Computed values

With PBEsol, we obtain for Si: the Si(001) surface with 1 C, 2 Ge and 1 H added, structure 307de5 an energy from the start of -2.32 eV.